Computed values

Calculations on MoGa₂ (space group Cmcm) with DFT (r2SCAN) yield a DOS at the Fermi level of 0.28 per eV per atom.
Calculations on MgPdCu₂ (space group P4/mmm) with DFT (r2SCAN) yield a DOS at the Fermi level of 0.20 per eV per atom.